Simulation summary

Formula & Symmetry & System & Method & Surface energy γ [J/m^2] \\
\hline
(110)-oriented Al$_5$Ni$_4$Co surface & P4/mmm, No. 123 & 4.0 Å film & MEAM (force field) & 1.50 \\